Computed values

Within HSE06 on r2SCAN+rVV10 geometries, an unsupported 8-cation-layer (101) slab cleaved from ferroelectric o-ZrO2 (Pca21) (polarization axis c, +3% applied biaxial strain, adsorbate-free) (remark: not checked against measurements) is found to have a ΔE_bulk of the parent crystal at the same strain vs. the strain-free m-phase (P21/c) of 126.2 meV per cation.

Migration of the zirconium interstitial in α-quartz silicon(IV) oxide (path: the lowest for long-range travel along one line, charge +2) was studied in DFT (PBEsol) (remark: not checked against measurements), where its diffusion barrier equals 0.36 eV and its pressure derivative of the migration barrier, dE_m/dP equals 7.3 Å^3.

NH2 adsorbed on GaN(0001), with NH2 on three in four of the top Ga atoms and NH3 on the rest (molecularly adsorbed at 0.95 per nm²) was studied in RPBE-D3//r2SCAN+rVV10 (remark: not checked against measurements; the slab has an unscreened polarization field), where its adsorption energy, defined as E(adsorbate/surface) − E(surface) − E(free adsorbate) equals -0.30 eV.

Within optB86b-vdW, a 3-layer stack of WSi2N4 in AbBcBbA BaAcAaB AbBcBbA stacking (sites lettered from the bottom, anions in capitals) (remark: not checked against measurements) is found to have a vdW gap d_vdW between layers 1 and 2 from the bottom (atomic plane to atomic plane) of 2.886 angstrom and a vdW gap d_vdW between layers 2 and 3 from the bottom (atomic plane to atomic plane) of 2.886 angstrom.

the deposition of MoSi2(s) from MoI4(g) and 6 SiH2I2(g), releasing 4 SiI4(g) and 6 H2(g) was studied in CCSD(T) with measured sublimation enthalpies and rev-vdW-DF2's formation energy of the solid, where its reaction enthalpy at 298 K equals -4.39 eV.

Within harmonic transition-state theory on r2SCAN+rVV10//rev-vdW-DF2, the reaction Ru(PF3)* → Ru* + PF3* on Al-terminated RuAl(100) (remark: the same calculation in rev-vdW-DF2 missed its lab check on barriers) is found to have a log10 of the forward rate constant in s⁻¹ at 200 °C of -4.3, a log10 of the forward rate constant in s⁻¹ at 300 °C of -1.2 and a log10 of the forward rate constant in s⁻¹ at 400 °C of 1.0.

B on Si's site in HfSiO4 in I41/amd (charge +1, spin 1, about C2v symmetry, nucleus: O with 1 Si at 1.63 Å and 2 Hf at 2.07 to 2.39 Å, 2.82 Å from the atom with the most spin, mean of 2 alike) was studied in r2SCAN on HSE06 geometries (remark: a lower, rearranged state exists; in a test radical the isotropic part was over 25% off the all-electron value), where its ¹⁷O A_iso equals -5.04 MHz and its uniaxial hyperfine constant b of the oxygen-17 nucleus (A∥ = a + 2b) equals -2.97 MHz.

Within harmonic transition-state theory on rev-vdW-DF2, SiBrCl3(a) → SiCl3(a) + Br(a) on the Si-terminated (10-12) face of NbSi2 (remark: this method missed its lab check on barriers) is found to have a log10 of the forward rate constant in s⁻¹ at 200 °C of 9.0, a log10 of the forward rate constant in s⁻¹ at 300 °C of 9.6, a log10 of the forward rate constant in s⁻¹ at 400 °C of 10.0, a log10(k_rev/s⁻¹) at 300 °C, per site at unit coverages of -2.2 and a reactive sticking coefficient at 300 °C (log10) of -3.5.

Within ωB97M-V//ωB97X-D3(BJ), the gas-phase dissociation Al(vinyl)⁺ → Al⁺ + C2H3 (remark: not checked against measurements) is found to have an E_diss at 0 K of 1.34 eV.

Within hybrid DFT (HSE06), O on N's site in h-BN in P63/mmc (at the measured lattice, charge 0, spin 1/2, about Cs symmetry, nucleus: N with 3 B at 1.44 to 1.45 Å, 3.9 Å from the atom with the most spin, mean of 2 alike) is found to have a ¹⁴N principal hyperfine coupling constant (smallest in magnitude) of 1.42 MHz, a ¹⁴N HFC principal value Aii (second largest in magnitude) of 1.46 MHz, a ¹⁴N hyperfine A-tensor eigenvalue with the largest absolute value of 2.12 MHz and a core spin-polarisation contribution to the ¹⁴N Fermi contact term of -0.09 MHz.

The etch reaction MnCl2(s) + 2 NH3(g) → MnCl2(NH3)2(g) of MnCl2 in its bulk form in R-3m was studied in ωB97M-V//r2SCAN+rVV10 (remark: only r2SCAN+rVV10 has a lab check's verdict), where its overall reaction energy per removed atom equals 0.41 eV.

The reaction [C2H5O]* + Ru(tmm)(CO)3 → [C2H5O]Ru(tmm)(CO)2* + CO (Ru(tmm)(CO)3 = tricarbonyl(trimethylenemethane)ruthenium) at a full inhibitor layer of ethanol (bound by EtOH + OH* → C2H5O* + H2O; 5.9 per nm²), less one molecule per cell, on amorphous HfO2 with 6.7 OH per 100 Å² of surface (1.19 nm² surface unit cell) was studied in r2SCAN+rVV10 (remark: not checked against measurements; a higher saddle may lie on the way; from a constrained structure, not a true saddle; one patch of a glass that a learned potential made; the constraint may raise the top), where its transition-state energy relative to the separated reactants equals 2.61 eV and its activation barrier from the adsorbed state equals 3.28 eV.

the gas-phase dissociation AlBr3(OMe2) → AlBr3 + Me2O was studied in r2SCAN-D4//ωB97X-D3(BJ) (remark: not checked against measurements), where its bond dissociation energy at 0 K equals 1.31 eV.

Within HSE06 on r2SCAN+rVV10 geometries, perovskite SrTiO3 with 1 Bi for Sr and 1 Na for Sr in 4 formula units (lowest arrangement found, stress-free, space group Pm) (remark: not checked against measurements) is found to have a theoretical Eg of 3.86 eV.

Si_C at the ISF on the (111) plane in carborundum (SiC) in F-43m (charge state 0) was studied in r2SCAN (VASP), where its nearest-neighbor Si–Si distance at the site closest to the fault plane equals 2.146 angstrom, its Si off-site displacement (site nearest the fault plane) equals 0.01 angstrom, its closest Si–Si contact distance (site distant from the fault plane) equals 2.145 angstrom, its distance of the Si atom from its ideal site in the bulk-like region far from the fault equals 0.00 angstrom and its V_rel (far from the fault) equals 15.8 Å^3.

Within ωB97M-V//ωB97X-D3(BJ), gaseous Ni(dmamp)2 (name: bis(1-dimethylamino-2-methyl-2-propoxo)nickel) is found to have a ground-state 2S + 1 value of 1.

Within HSE06 on r2SCAN geometries, a Zn atom (bonded to 4 O; 2.85 Å from the defect) at an O vacancy (charge 0; the missing O was bonded to 1 In and 2 Zn; nearest metals In at 1.8 Å, Zn at 1.8 Å, Zn at 2.2 Å, Zn at 2.8 Å and In at 3.4 Å) in amorphous In-Ga-Zn-O (In:Ga:Zn = 1:1:2) (remark: such values missed their lab check; a learned potential made the glass; the sign means little, as η is near 1) is found to have a ⁶⁷Zn quadrupole coupling constant (C_Q) of 11.4 MHz.

Within rev-vdW-DF2, solid C6H18Ge2S (SMILES [CH3][Ge]([CH3])([CH3])[S][Ge]([CH3])([CH3])[CH3]) (molecular crystal, space group C2/c, 2 formula units per primitive cell, hypothetical packing copied from the Si analogue) is found to have a ρ of 1.584 g/cm3, a length of the unique-axis lattice vector of 5.639 angstrom and a lowest optical phonon frequency ω_opt(Γ) of 26 cm⁻¹.

Within PBEsol (partly with r2SCAN force constants) + T-matrix and Boltzmann transport, Sb on In's site in zinc-blende InP in F-43m (charge +2, no free-carrier scattering, 1e20 defects/cm³) (remark: the same calculation in r2SCAN missed its lab check on dopants that give free carriers; the defect's scattering is probably a little low) is found to have a κL at 200 K of 50.4 W m-1 K-1, a κL at 400 K of 24.3 W m-1 K-1 and a κL at 600 K of 15.0 W m-1 K-1.

a single Cu adatom on two layers of pseudomorphic Mo on W(110) was studied in RPBE (remark: not checked against measurements; the added element's arrangement is assumed), where its Ed (hopping, easiest direction) equals 0.194 eV.

Within DFT (r2SCAN), a Zn atom (bonded to 4 O; 1.74 Å from the defect) at an O vacancy (charge +2; the missing O was bonded to 1 In, 1 Ga and 2 Zn; nearest metals Zn at 1.7 Å, Zn at 2.1 Å, Ga at 2.3 Å, In at 2.7 Å and Zn at 3.1 Å) in amorphous In-Ga-Zn oxide (In:Ga:Zn = 1:1:4) (remark: such values missed their lab check; a learned potential made the glass) is found to have a ⁶⁷Zn quadrupole coupling constant (C_Q) of 17.5 MHz and an EFG tensor asymmetry of 0.89.

Within optB88-vdW//rev-vdW-DF2, the elementary step *AlBr → *Al + *Br on Mo(321) (remark: this method puts whole depositions too far uphill) is found to have a reaction energy for separately adsorbed reactants and products of -0.45 eV.

A Zn atom (bonded to 2 O; to 3 O without the defect; 1.61 Å from the defect) at an O vacancy (charge 0; the missing O was bonded to 2 In and 1 Zn; nearest metals Zn at 1.6 Å, In at 1.9 Å, In at 2.5 Å, Ga at 3.0 Å and Ga at 3.5 Å) in reduced-density amorphous InGaZnO4 (ρ = 4.75 g cm⁻³) was studied in DFT (r2SCAN) (remark: such values missed their lab check; a learned potential made the glass), where its ⁶⁷Zn quadrupole coupling constant (C_Q) equals 45.1 MHz and its EFG tensor asymmetry equals 0.43.

the Na + Rh system (two neutral atoms in free space) (lowest-energy electronic solution found, vs. two non-interacting atoms) was studied in scalar-relativistic Hartree-Fock (remark: not checked against measurements), where its pair potential V(r) at r = 0.5 Å equals 972.0 eV, its pair potential V(r) at r = 0.6 Å equals 540.4 eV, its pair potential V(r) at r = 0.7 Å equals 321.9 eV, its pair potential V(r) at r = 0.8 Å equals 203.9 eV, its pair potential V(r) at r = 0.9 Å equals 131.6 eV and its pair potential V(r) at r = 1 Å equals 84.98 eV.

Within ωB97M-V/C-PCM//B3LYP-D4, the Si–O bond-breaking step in the wet etching of SiO2 (modeled by the SiF3-OSiH3 cluster) by aqueous HF with HCl (explicit solvation by 3 extra waters, 1 molar etchant in preassociated form, associative channel) (remark: this method missed its lab check) is found to have a Gibbs free energy of the reactant complex relative to the separated reactants at 25 °C of 32.1 kJ mol⁻¹, a first transition-state free energy with respect to infinitely separated reactants (silicon–fluorine bond formation and hydrogen transfer, 25 °C) of 48.0 kJ mol⁻¹, a free energy of intermediate 1 (adduct) at 25 °C with respect to the separated reactants of 42.8 kJ mol⁻¹, a G(INT2, adduct) − G(separated reactants) at 25 °C of 41.5 kJ mol⁻¹, an Int3 adduct free energy vs. free reactants (25 °C) of 28.0 kJ mol⁻¹ and a TS4 free energy referenced to the infinitely separated reactants (Si–O bond rupture and H transfer, 25 °C) of 62.2 kJ mol⁻¹.

Within LC-ωPBE-D3(BJ)/SMD//B3LYP-D4 with no outer waters, the aqueous conversion of [Fe(C2H6O7P2)(OH)(H2O)3] (octahedral, sextet, ligand bound by 2 phosphoryl O, protonated at alcohol O and phosphoryl O ×2) to [Fe(C2H5O7P2)(H2O)4] (octahedral, sextet, ligand bound by 2 phosphoryl O, protonated at alcohol O and phosphoryl O) (balanced by liquid water; ligand, in any protonation state: 1-hydroxyethane-1,1-diphosphonate) (remark: not checked against measurements) is found to have a standard Gibbs energy change at 25 °C of 11.7 kJ mol⁻¹.

the reaction SiCH3* → CH3* + Si* on Si-terminated ZrSi2(021) (axes c < a < b) was studied in rev-vdW-DF2 (remark: not checked against measurements), where its reaction energy for separately adsorbed reactants and products equals -0.20 eV.

gaseous TiF2(NH3) (name: amminedifluorotitanium) was studied in ωB97M-V without VV10//ωB97X-D3(BJ), where its μ equals 5.62 D.

Within LAK on r2SCAN geometries, an In atom (bonded to 4 O; to 5 O without the defect; 2.62 Å from the defect) at an O vacancy (charge +2; the missing O was bonded to 3 In; nearest metals In at 2.4 Å, In at 2.6 Å, In at 2.8 Å, In at 3.8 Å and In at 3.9 Å) in In2O3 with an amorphous structure (remark: such values missed their lab check, which had only other elements; a learned potential made the glass) is found to have a nuclear quadrupole interaction constant C_Q(¹¹⁵In) of 247 MHz.

Within LAK on r2SCAN geometries, an O atom (bonded to 1 Ga and 2 Zn; 3.13 Å from the defect) at interstitial H (charge -1; as a hydroxyl; nearest metals Zn at 2.4 Å, Ga at 2.5 Å, Zn at 2.5 Å, Zn at 2.5 Å and Ga at 3.0 Å) in Ga-Zn-O in the amorphous phase (Ga:Zn at. ratio 1:2) (remark: such values missed their lab check; a learned potential made the glass; metals trap two of the electrons, and in HSE06 such forms are almost never as stable as charge +1; the sign means little, as η is near 1) is found to have a ¹⁷O NMR quadrupolar coupling parameter C_Q of -4.12 MHz.

InCl2Br⁺ → InClBr⁺ + Cl (gas phase) was studied in ωB97M-V//ωB97X-D3(BJ) (remark: not checked against measurements), where its E_diss at 0 K equals 1.03 eV.

Within RPBE//r2SCAN+rVV10, the reaction Zr(CF3COO)* + 3 F* → Zr vacancy + ZrF3(CF3COO)(g) at a top Zr atom (originally bonded to 6 F) on β-ZrF4(100) (1.54 nm² cell) (remark: not checked against measurements) is found to have a desorption energy of the etching product of 0.65 eV.